The reaction Ru(chd)(CO)3 → C9H7O3Ru* + H* (by C-H scission; Ru(chd)(CO)3 = tricarbonyl(1,3-cyclohexadiene)ruthenium) at a full inhibitor layer of trimethoxy(propyl)silane (bound by Si(nPr)(OMe)3 → SiC6H15O3* + ½ H2; 1.9 per nm²) on Ru (0001), bare (1.57 nm² cell) was studied in optB88-vdW//r2SCAN+rVV10 (remark: not checked against measurements; no path to this product was searched; the inhibitors move aside, over an unknown barrier), where its reaction energy (from the separated reactants to the adsorbed products) equals -0.96 eV.

The reaction MoCl3* → MoCl2* + Cl* (further dissociation; following MoCl5 → MoCl4* + Cl* and then MoCl4* → MoCl3* + Cl*; the grafted Mo is bonded to three Mo of the surface) on bare Mo(110) facet (1.12 nm² cell) was studied in RPBE//r2SCAN+rVV10 (remark: not checked against measurements), where its reaction energy equals -0.51 eV and its reaction energy (to the product, at the best site found) equals -0.93 eV.